Q: What does r²SCAN on HSE06 geometries give for the (C$_{O}$–Cl$_{O}$) defect complex in m-zirconium dioxide (charge -2, spin 1/2, on the O site with 4 Zr at a mean 2.21 Å and the O site with 3 Zr at a mean 2.09 Å, about C1 symmetry, nucleus: Zr with 6 O at 2.11 to 2.28 Å and 1 Cl at 2.41 Å, with the most spin)?
A: The ∫(ρ↑ − ρ↓) dV over the atom's Voronoi cell is 0.348 electrons.

Task: estimate the r²SCAN on HSE06 geometries result for the (Si$_{Hf}$–W$_{Hf}$) defect complex in monoclinic hafnia (charge -1, spin 1/2, about C1 symmetry, nucleus: W with 7 O at 2.04 to 2.18 Å, part of the defect and with the most spin) (remark: may be spin-contaminated).
Answer: ∫(ρ↑ − ρ↓) dV over the atom's Voronoi cell 1.455 electrons

Q: What does HSE06 give for the (N$_{P}$–V$_{In}$) defect complex in zincblende indium(III) phosphide in F$\bar{4}$3m (charge -2, spin 1/2, about Cs symmetry, nucleus: P with 3 In at 2.55 to 2.56 Å, with the most spin)?
A: The ∫(ρ↑ − ρ↓) dV over the atom's Voronoi cell is 0.765 electrons, the s-orbital spin population in the atom's PAW sphere is 0.021 electrons, the l = 1 component of the spin population in the atom's PAW sphere is 0.377 electrons and the N$_{d}$↑ − N$_{d}$↓ in the atom's PAW sphere is -0.001 electrons.

Q: What does r²SCAN on HSE06 geometries give for the (Si$_{C}$–Ti$_{Si}$) defect complex in 4H-silicon carbide (4H polytype, charge +1, spin 1/2, on the quasi-cubic site of C and the quasi-cubic site of Si, about C3v symmetry, nucleus: C with 3 Si at 1.86 to 1.90 Å and 1 Ti at 1.97 Å, 3.02 Å from the atom with the most spin, mean of 3 alike)?
A: The ∫(ρ↑ − ρ↓) dV over the atom's Voronoi cell is 0.040 electrons.